Computed values

| Compound | Case | Theory | Remark | Threshold displacement energy (for any lasting damage) [eV] | Threshold displacement energy (for a Frenkel pair, not necessarily of the struck atom) [eV] |
|---|---|---|---|---|---|
| boron nitride | recoil event initiated on the nitrogen sublattice, hexagonal BN structure, bonded to 3 B, 192-atom cell at 0 K, at r2SCAN+rVV10's lattice, kicked about 3° off [0001], 88° from pointing at a bonded neighbour, on a line that passes 0.2 Å from the B atom 3.2 Å ahead | r²SCAN molecular dynamics | not checked against measurements | 31.1 | 31.1 |